| compound | symmetry | case | method | remark | formation energy at the VBM for charge state 0 [eV] | formation energy at the VBM for charge state -1 [eV] | formation energy at the VBM for charge state -2 [eV] |
|---|---|---|---|---|---|---|---|
| NdMoO₄Br | P-1, no. 2 | oxygen self-interstitial (Oᵢ), in the growth regime where the defect forms most readily | r2SCAN with HSE06 band edges | further charges may be stable | 3.38 | 4.98 | 6.34 |